We ran r²SCAN+rVV10 on the reaction O-H* + HfCpCl3 → O-Hf(C5H5)Cl2* + HCl (HfCpCl3 = trichloro(cyclopentadienyl)hafnium) at a full inhibitor layer of acetic acid (bound by AcOH + OH* → C2H3O2* + H2O; 6.7 per nm²), less one molecule per cell, on amorphous HfO<sub>2</sub> surface bearing 6.7 OH groups per nm² (A = 1.19 nm² per cell) (remark: not checked against measurements; a surface atom is drawn up, over an unknown barrier; one patch of a glass that a learned potential made) and found that its reaction energy from the separated reactants to the adsorbed products is 0.72 eV and its net reaction energy with reactants and products at infinite separation is 1.09 eV.
When the reaction RuH(chd)(CO)2* + H2 → RuH2(CO)2(chd·H)* on Si(100)-(2×1), with one H on each dimer atom, carrying the product of Ru(chd)(CO)3 → Ru(chd)(CO)2* + CO (1.18 nm² supercell, gas pressure 10 Pa) is calculated with transition-state theory on r²SCAN+rVV10 (remark: not checked against measurements; a higher saddle may lie on the way; a lower path may exist; other bonds change too), the log10 of the attempt frequency for reaction from the adsorbed state in s⁻¹ at 250 °C is 9.8.
We ran r²SCAN+rVV10 on bis(cyclopentadienyl)nickel adsorbed on a full inhibitor layer of aniline (bound by aniline → C6H6N* + ½ H2; 4.5 per nm²), less one molecule per cell, on clean (100) surface of TiN (A = 1.78 nm² per cell) (remark: not checked against measurements) and found that its adsorption energy of the intact molecule, negative when bound is -0.69 eV.
When the reaction CoCp2 → C10H9Co* + H* (by C-H scission; CoCp2 = bis(cyclopentadienyl)cobalt) at a full inhibitor layer of acetic acid (bound by AcOH → C2H3O2* + ½ H2; 6.8 per nm²), less one molecule per cell, on clean (0001) facet of Co (1.47 nm² supercell, gas pressure 10 Pa) is calculated with transition-state theory on optB88-vdW//r²SCAN+rVV10 (remark: not checked against measurements; its electronic state is in doubt; the inhibitors move aside, over an unknown barrier; with estimated vibrations), the Arrhenius E<sub>a</sub> of the reaction from the adsorbed state at 250 °C is 1.19 eV and the log10(k/s⁻¹) from the adsorbed state at 250 °C is -0.2.
We ran optB88-vdW//r²SCAN+rVV10 on H2O adsorbed on a full inhibitor layer of 1-octanethiol (bound by OctSH → C8H17S* + ½ H2; 5.7 per nm²) on bare Ru(0001) (1.57 nm² cell) (remark: r2SCAN+rVV10 missed its lab check on layers' densities and losses) and found that its adsorption energy of the intact molecule, negative when bound is -0.25 eV.
When the reaction [C2H5S]* + Ru(EtCp)2 → EtCp* + [C2H5S]Ru(EtCp) (Ru(EtCp)2 = bis(ethylcyclopentadienyl)ruthenium) at a full inhibitor layer of ethanethiol (bound by EtSH → C2H5S* + ½ H2; 6.1 per nm²) on bare Cu(111) (1.48 nm² cell, gas at 10 Pa) is calculated with transition-state theory on r²SCAN+rVV10 (remark: not checked against measurements; a higher saddle may lie on the way; a surface atom is drawn up, over an unknown barrier; an inhibitor lifts off the surface, over an unknown barrier; from a constrained structure, not a true saddle; with estimated vibrations), the log10 of the reactive sticking coefficient at 250 °C is -40.9.
We ran transition-state theory on r²SCAN+rVV10 on dimethylbis(methylcyclopentadienyl)hafnium adsorbed on a full inhibitor layer of acetic acid (bound by AcOH → C2H3O2* + ½ H2; 7.4 per nm²), less one molecule per cell, on clean (110) facet of W (1.48 nm² supercell, gas pressure 10 Pa) (remark: not checked against measurements; its electronic state is in doubt; with estimated vibrations) and found that its common logarithm of the fraction of sites occupied by the intact molecule at equilibrium at 250 °C, disregarding reactions is -11.0.
When H2O adsorbed on a full inhibitor layer of butylphosphonic acid (bound by BuPO3H2 + OH* → PC4H10O3* + H2O; 3.4 per nm²) on amorphous MoO<sub>3</sub> with 4.1 OH/nm² (model of the native oxide on Mo) (A = 1.46 nm² per cell) is calculated with ωB97M-V//r²SCAN+rVV10 (remark: r2SCAN+rVV10 missed its lab check on layers' densities and losses; one patch of a glass that a learned potential made), the adsorption energy of the intact molecule, negative when bound is -0.46 eV.
We ran HSE06-D3(BJ)//r²SCAN+rVV10 on MoO2Cl2 adsorbed on a full inhibitor layer of butylphosphonic acid (bound by BuPO3H2 + OH* → PC4H10O3* + H2O; 1.4 per nm²), less one molecule per cell, on W native oxide, modeled as a-WO<sub>3</sub> with 4.1 OH/nm² (A = 1.46 nm² per cell) (remark: not checked against measurements; one patch of a glass that a learned potential made) and found that its adsorption energy of the intact molecule, negative when bound is -0.95 eV.
We ran optB88-vdW//r²SCAN+rVV10 on the reaction Ru(EtCp)2 → C14H17Ru* + H* (by C-H scission; Ru(EtCp)2 = bis(ethylcyclopentadienyl)ruthenium) at a full inhibitor layer of (dimethylamino)trimethylsilane (bound by SiMe3(NMe2) → SiC5H14N* + ½ H2; 2.0 per nm²), less one molecule per cell, on clean (111) facet of Rh (A = 0.99 nm² per cell) (remark: not checked against measurements; its electronic state is in doubt; r2SCAN+rVV10's magnetism here may be an artefact) and found that its E<sub>TS</sub> − E(separated reactants) is -0.36 eV, its inhibitor-induced shift in transition-state energy (inhibited minus uninhibited surface, each at its best site) is 1.01 eV and its reaction energy from the separated reactants to the adsorbed products is -1.09 eV.
We ran transition-state theory on rev-vdW-DF2//r²SCAN+rVV10 on the reaction MoO2Cl2 → MoO2Cl* + Cl* at a full inhibitor layer of (dimethylamino)trimethylsilane (bound by SiMe3(NMe2) → SiC3H9* + C2H6N*; 1.1 per nm²), less one molecule per cell, on (2×1)-O/Mo(110) with 1/2 ML of O at 3-fold sites (1.82 nm² supercell, gas pressure 10 Pa) (remark: not checked against measurements; an unconfirmed saddle; with estimated vibrations) and found that its Arrhenius E<sub>a</sub> of the reaction from the adsorbed state at 400 °C is 0.43 eV, its log10(k/s⁻¹) from the adsorbed state at 400 °C is 10.0, its base-10 logarithm of the reverse rate coefficient in s⁻¹ at 400 °C is 11.3 and its log10 of the forward rate per site in s⁻¹ at 400 °C, ignoring the reverse reaction is 4.2.
When the reaction [C4H12NSi]* + Hf(NMe2)4 → NMe2* + [C4H12NSi]Hf(NMe2)3* (Hf(NMe2)4 = tetrakis(dimethylamido)hafnium) at a full inhibitor layer of bis(dimethylamino)dimethylsilane (bound by SiMe2(NMe2)2 → SiC4H12N* + C2H6N*; 1.3 per nm²) on bare cubic TaN(100), distorted (1.54 nm² cell, gas at 10 Pa) is calculated with transition-state theory on optB88-vdW//r²SCAN+rVV10 (remark: not checked against measurements; from a constrained structure, not a true saddle; its electronic state is in doubt; the final products' energy is unknown; the ideal slab's distortion is peculiar to this cell; with estimated vibrations), the log10 of the net rate per site in s⁻¹ at 150 °C, for this reaction in the absence of competing ones is -38.6, the log10 of the net rate per site in s⁻¹ at 250 °C, for this reaction in the absence of competing ones is -32.9 and the log10 of the net rate per site in s⁻¹ at 350 °C, for this reaction in the absence of competing ones is -29.0.
When the reaction Si3H8 → SiH(SiH3)2* + H* on Si0.5Ge0.5(100)-(2×1), with one Cl on each dimer atom (1.22 nm² cell) is calculated with optB88-vdW//r²SCAN+rVV10 (remark: not checked against measurements; one random arrangement of the alloy), the reaction energy from the separated reactants to the adsorbed products is 0.05 eV.
We ran transition-state theory on rev-vdW-DF2//r²SCAN+rVV10 on the reaction [C8H17O3P]H* + Hf(NMe2)4 → [C8H17O3P]Hf(NMe2)3* + HNMe2 (Hf(NMe2)4 = tetrakis(dimethylamido)hafnium) at a full inhibitor layer of octylphosphonic acid (bound by OctPO3H2 + NH2* → PC8H18O3* + NH3; 4.3 per nm²) on amorphous Si<sub>3</sub>N<sub>4</sub> with surface densities of 4.3 NH<sub>2</sub> and 4.3 NH per nm² (1.16 nm² supercell, gas pressure 10 Pa) (remark: not checked against measurements; from a constrained structure, not a true saddle; its edge-sharing tetrahedra may be unusually reactive; one patch of a glass that a learned potential made; the slab has a lower form; with estimated vibrations) and found that its Arrhenius E<sub>a</sub> of the reaction from the adsorbed state at 250 °C is 4.48 eV, its log10(k/s⁻¹) from the adsorbed state at 250 °C is -34.6 and its log10 of the reactive sticking coefficient at 250 °C is -49.8.
We ran ωB97M-V//r²SCAN+rVV10 on the reaction [C6H6O3P]* + Ru(tmm)(CO)3 → [C6H6O3P]Ru(tmm)(CO)2* + CO (Ru(tmm)(CO)3 = tricarbonyl(trimethylenemethane)ruthenium) at a full inhibitor layer of phenylphosphonic acid (bound by PhPO3H2 + OH* → PC6H6O3* + H2O; 3.4 per nm²) on amorphous SiO<sub>2</sub> surface bearing 4.1 OH groups per nm² (A = 1.45 nm² per cell) (remark: not checked against measurements; an unconfirmed saddle; one patch of a glass that a learned potential made; the slab has a lower form) and found that its E<sub>TS</sub> − E(separated reactants) is 0.98 eV and its E<sub>a</sub> from the adsorbed state is 1.64 eV.
When the reaction Ru(EtCp)2 → Ru(EtCp)* + EtCp* (Ru(EtCp)2 = bis(ethylcyclopentadienyl)ruthenium) on clean (110) facet of Ta (A = 1.23 nm² per cell) is calculated with RPBE//r²SCAN+rVV10 (remark: r2SCAN+rVV10 missed its lab check on barriers; a higher saddle may lie on the way), the E<sub>TS</sub> − E(separated reactants) is -0.93 eV.
We ran transition-state theory on r²SCAN+rVV10 on H2O adsorbed on a full inhibitor layer of acetylacetone (enol) (bound by Hacac + OH* → C5H7O2* + H2O; 3.6 per nm²) on amorphous Al2O3 with 7.2 OH per nm² (1.11 nm² cell) (remark: this method missed its lab check on layers' densities and losses; one patch of a glass that a learned potential made; the slab has a lower form) and found that its Arrhenius activation energy of molecular desorption at 250 °C is 0.78 eV, its log10 of the prefactor of molecular desorption in s⁻¹ at 250 °C is 16.2, its log10 k<sub>des</sub> (k<sub>des</sub> in s⁻¹) for desorption of the intact molecule at 150 °C is 6.8, its log10 k<sub>des</sub> (k<sub>des</sub> in s⁻¹) for desorption of the intact molecule at 250 °C is 8.6, its log10 k<sub>des</sub> (k<sub>des</sub> in s⁻¹) for desorption of the intact molecule at 350 °C is 9.8 and its log10 k<sub>des</sub> (k<sub>des</sub> in s⁻¹) for desorption of the intact molecule at 450 °C is 10.7.
When the reaction Mo(C6H6)2 → Mo(C6H6)* + C6H6 on model of the native oxide film on cobalt, wurtzite CoO(0001) with bridging OH at a surface density of 5.7 nm⁻² (A = 1.40 nm² per cell) is calculated with rev-vdW-DF2//r²SCAN+rVV10 (remark: not checked against measurements; a structure isn't fully relaxed; this method nearly closes the oxide's gap), the reaction energy from the separated reactants to the adsorbed products is -0.79 eV and the net reaction energy with reactants and products at infinite separation is -0.88 eV.
When the reaction MoOCl4 → MoOCl3* + Cl* on amorphous InGaZnO4 with 6.9 OH per nm² (1.16 nm² cell) is calculated with ωB97M-V//r²SCAN+rVV10 (remark: r2SCAN+rVV10 missed its lab check on barriers; a higher saddle may lie on the way; one patch of a glass that a learned potential made; other bonds change too; the slab has a lower form), the E<sub>TS</sub> − E(separated reactants) is -2.12 eV.
We ran transition-state theory on optB88-vdW//r²SCAN+rVV10 on the reaction O-H* + MoCl5 → O-MoCl4* + HCl on amorphous Si<sub>2</sub>N<sub>2</sub>O functionalized with NH<sub>2</sub> at 1.7/nm², OH at 3.4/nm² and NH at 3.4/nm² (1.18 nm² supercell, gas pressure 10 Pa) (remark: r2SCAN+rVV10 missed its lab check on sticking probabilities; includes a surface proton's move; its edge-sharing tetrahedra may be unusually reactive; one patch of a glass that a learned potential made; the products lie above the transition state; the saddle may be that of another motion; the slab has a lower form) and found that its log10 of the net rate per site in s⁻¹ at 150 °C, for this reaction in the absence of competing ones is 1.5, its log10 of the net rate per site in s⁻¹ at 250 °C, for this reaction in the absence of competing ones is 3.7, its log10 of the net rate per site in s⁻¹ at 350 °C, for this reaction in the absence of competing ones is 4.1 and its log10 of the net rate per site in s⁻¹ at 450 °C, for this reaction in the absence of competing ones is 4.1.